DFT results

B1 Na1 O8 Si3 (P2₁, no. 4) was studied in hybrid DFT (HSE06), where its calculated lowest direct bandgap equals 7.46 eV.